Within rev-vdW-DF2//r²SCAN+rVV10, MoCl5 adsorbed on a full inhibitor layer of butanethiol (bound by BuSH → C4H9S* + ½ H2; 5.6 per nm²) on clean TiN(100) (in-plane cell area 1.78 nm²) (remark: not checked against measurements; the adsorbed precursor is ionized, so this holds only at about one per cell; the reference layer relaxed to a lower form) is found to have an adsorption energy of the intact molecule, negative when bound of -0.77 eV. A surface Hf atom (bonded to 6 O, and to O of the adsorbate; 1.5 Å below the adsorbate-free surface's top heavy atom) beside the adsorbed product of the step O-H* + Hf(MeCp)2Me(OMe) → O-Hf(MeCp)2(OMe)* + CH4 on hydroxylated monoclinic HfO2(-111), with 2.3 terminal OH and 2.3 bridging OH per nm² (coverage 0.76 per nm²) was studied in r²SCAN+rVV10 (remark: the product may have lower forms), where its shortest Hf–O bond length equals 2.08 Å, its d_max(Hf–O) equals 2.25 Å and its d(Hf–O_ads) equals 2.24 Å. TiCl4⁻ formation from gaseous TiCl4(AsH3) by electron-induced dipolar dissociation with loss of AsH3⁺ was studied in r²SCAN-D4//ωB97X-D3(BJ) (remark: not checked against measurements), where its thermochemical reaction threshold ΔE(0 K) equals 7.30 eV. Within RPBE on rescaled r²SCAN geometries, a free-standing 0.99 nm thick (110) film of CuAl2 (space group I4/mcm) (9 atomic layers, both faces Al-terminated and cut 1.35 Å above the next Al layer, with 4.9 H atoms/nm² adsorbed in an ordered layer on the top face, 300 K, current along [001]) (remark: not checked against measurements) is found to have a ballistic conductance per width G/W at -0.2 eV relative to the Fermi level of 7.68 G₀/nm, a ballistic conductance per width G/W at -0.1 eV relative to the Fermi level of 8.51 G₀/nm, a ballistic conductance per width G/W at +0.1 eV relative to the Fermi level of 7.44 G₀/nm and a ballistic conductance per width G/W at +0.2 eV relative to the Fermi level of 6.86 G₀/nm.